Calculated properties

With HISS + one-dimensional multiphonon theory with HSE06 coupling, we obtain for a N-on-O substitution in A-La$_{2}$O$_{3}$ (μ$_{tot}$(q = +7) = 0 μB, μ$_{tot}$(q = +6) = 1 μB, q = +6 in a metastable atomic configuration) (remark: it has rearranged away from the named sites; one charge is never the lowest (negative U); an unsure charge correction; from an extrapolated curve; other routes probably dominate; such values missed their lab check badly, and real capture can be far faster) an electron-capture cross section of the +7 charge state at 300 K, direct multiphonon process of 2.2e-15 cm². With r2SCAN+rVV10 with HSE06 band edges, we obtain for a Sb-on-Cd substitution in zinc-blende CdTe (under the most favourable growth conditions for the dopant, Δμ_Sb = 0 eV and Δμ_Cd = -0.81 eV relative to the elemental phases) (remark: the defect may not keep this charge in a larger cell; an unsure finite-size correction; not checked against measurements) an E$_{f}$(q = +3, E$_{F}$ = E$_{VBM}$) of 0.77 eV. With CCSD(T)//ωB97X-D3(BJ), we obtain for the gas-phase dissociative electron attachment e⁻ + AcOnBu → CH3CH2CH2CH2O⁻ + CH3CO (parent molecule: butyl acetate) (remark: not checked against measurements) a reaction threshold energy from thermochemistry at 0 K of 2.51 eV. With DD-PBE0 on HSE06 geometries, we obtain for Ni on C's site in C in Fd-3m (charge +1, spin 1/2, about C2v symmetry, nucleus: C with 3 C at 1.47 to 1.52 Å and 1 Ni at 1.75 Å, 1.75 Å from the atom with the most spin, mean of 2 alike) an isotropic ¹³C hyperfine coupling constant of 36.1 MHz, a dipolar part of the ¹³C hyperfine interaction, (A∥ − A$_{iso}$)/2 of 28.9 MHz and an integrated spin magnetization in the atom's Voronoi volume of 0.226 electrons. Calculations on an Ag-on-Hf substitution in HfZrO$_{4}$ in #2 (ordered alloy, elemental reference states for all atomic chemical potentials) with HSE06 (remark: a hybrid suits this metal reservoir poorly; not checked against measurements) yield a midgap formation energy of 11.56 eV, an equilibrium charge state for a mid-gap Fermi level of -2 e, an E$_{f}$(q = +1, E$_{F}$ = E$_{VBM}$) of 12.28 eV, an E$_{f}$(q = -1, E$_{F}$ = E$_{VBM}$) of 14.95 eV, an E$_{f}$(q = -2, E$_{F}$ = E$_{VBM}$) of 17.01 eV and an E$_{f}$(q = -3, E$_{F}$ = E$_{VBM}$) of 19.90 eV. Calculations on vanadium (V, which isn't a vacancy) on In's site in bixbyite In2O3 in Ia-3 (charge +1, spin 1/2, on the In site with 6 O at a mean 2.19 Å, about C2 symmetry, nucleus: In with 6 O at 2.13 to 2.26 Å, 3.35 Å from the atom with the most spin, mean of 2 alike) with HSE06 (remark: the isotropic part lacks core polarization) yield an isotropic part of the ¹¹⁵In hyperfine interaction of 101 MHz and a b(¹¹⁵In) (A∥ = a + 2b) of 2.76 MHz. Calculations on gaseous As(SiH3)3 (name: tris(silyl)arsine) with G0W0@ωB97X-D3(BJ)//ωB97X-D3(BJ) yield an ionization energy of occupied level 7, counted from the highest, degenerate levels grouped of 17.9 eV. With HSE06, we obtain for a complex of a N-on-O substitution and a Nb-on-Sn substitution in rutile SnO$_{2}$ in #136 (most stable configuration of each charge state) (remark: not checked against measurements) an algebraically smallest eigenvalue of P$_{ij}$, the elastic dipole tensor, in the 0 charge state (positive if the crystal expands) of -1.8 eV, a P$_{2}$ (q = 0), elastic dipole tensor eigenvalue with P$_{1}$ ≤ P$_{2}$ ≤ P$_{3}$ (positive for expansion) of -0.8 eV and a largest principal value of the elastic dipole tensor in charge state 0 (positive for lattice expansion) of 2.0 eV. Calculations on an extra Co atom in amorphous SiOₓ with x = 1.5 (charge 0, mean over cells' lowest sites) with DD-PBE0 on r2SCAN geometries (remark: not checked against measurements; the glass is a bond-switching model) yield an insertion energy relative to an isolated Co atom of -0.11 eV. Calculations on the antipolar Pbca phase of ZrO$_{2}$ with 3.12% cation-site Al and 1.56% anion-site Cl substitution (fully relaxed, single Zr$_{31}$AlO$_{63}$Cl SQS) with r2SCAN+rVV10 (remark: not checked against measurements) yield a shortest pseudocubic lattice parameter of 5.030 Å, a second-longest pseudocubic lattice parameter of 5.090 Å and a largest of the three pseudocubic cell lengths of 5.273 Å. Calculations on a complex of an Al-on-Ga substitution and a B-on-Ga substitution in hexagonal GaN (charge +1, spin 1/2, about Cs symmetry, nucleus: Ga with 4 N at 1.93 to 2.05 Å, 5.23 Å from the atom with the most spin, mean of 2 alike) with DD-PBE0 on HSE06 geometries yield a ⁶⁹Ga nuclear quadrupole coupling eQV_zz/h of 24.7 MHz and an integrated spin magnetization in the atom's Voronoi volume of 0.001 electrons. Calculations on Zn on In's site near the interface of amorphous Al2O3 on bixbyite In2O3(001) (3.9 Å into the bixbyite In2O3 from interface 1) with HISS (remark: one site in one model; a metastable level in HSE06; involves a charge at which the stack's own anions bond to each other; the same calculation in HSE06 missed its lab check) yield a thermodynamic charge transition level ε(+1/0) above the valence-band maximum of bixbyite In$_{2}$O$_{3}$ of 1.37 eV. Calculations on the band of the bend of OH bonded to Ru (one mode per cell) at the reacting site after the step O-Ru(C5H5)* + H2O → O-Ru(OH)* + CpH (earlier: RuCp2 binds at O-H and loses Cp as CpH) on α-cristobalite SiO2(101) with 4.9 single silanols per nm² (1.6 nm² cell) with PBEsol (remark: such values missed their lab check in r2SCAN+rVV10; the product may have lower forms) yield an ω$_{harm}$ of 853 cm-1. With r2SCAN, we obtain for Ni substituting for Cu at the (211) twin boundary in θ-CuAl2 (2.71 solute atoms per nm²) (remark: may include another fault beside the boundary) a minimum Ni-Al distance of 2.40 Å, a minimum Ni-Cu distance of 2.43 Å, a Bader charge of the Ni solute of -3.08 e and an expansion normal to the boundary relative to the clean boundary of -0.06 Å. Calculations on an interstitial Rh atom in sapphire (Al$_{2}$O$_{3}$) (most stable configuration of each charge state) with r2SCAN (remark: not checked against measurements) yield a trap level E$_{t}$ − E$_{v}$ (3+/2+) of 2.59 eV, a pressure derivative of the (+3/+2) level position above the valence-band maximum of -10 meV/GPa and a d[E$_{C}$ − ε(+3/+2)]/dP of 60 meV/GPa. Calculations on the surface reaction CH$_{3}$NC(CH$_{3}$)NCH$_{2}$* → CH$_{3}$NC(CH$_{2}$)NCH$_{2}$* + H* over η2-CuAl(001) (Al/Cu termination, b < c < a setting) with optB88-vdW//rev-vdW-DF2 (remark: the same calculation in rev-vdW-DF2 missed its lab check) yield an activation energy from the adsorbed reactant of 1.51 eV and an apparent activation energy relative to the gas-phase reactant of -2.27 eV.